Computed values

A (110) slab of tetragonal Sc<sub>2</sub>O in I4<sub>1</sub>/amd, no. 141 (film 10.8 angstroms in thickness) was studied in r2SCAN+D3(BJ)-ATM, where its surface energy σ equals 1.95 J m⁻².
Within optB88-vdW, a two-dimensional structure of monoclinic W<sub>3</sub>Mo<sub>2</sub>S<sub>5</sub>Se<sub>5</sub> in Cm, no. 8 (1-layer) (remark: doubtful) is found to have a CBM depth below vacuum of 4.17 eV.
Within SCAN+rVV10, monoclinic ZrTiPt<sub>10</sub> in C2/m, no. 12 is found to have a mean density of states in a window of roughly ±0.4 eV centred on E<sub>F</sub> of 0.762 states/eV per atom.
Tin replacing carbon (SnC) (site 3 of 3) in monoclinic Ge<sub>3</sub>SiC<sub>4</sub> in Cm, no. 8 (site fraction 1/16) was studied in HSE (remark: doubtful: it includes the strain energy of another functional's geometry), where its substitution energy E<sub>sub</sub> equals 2.98 eV.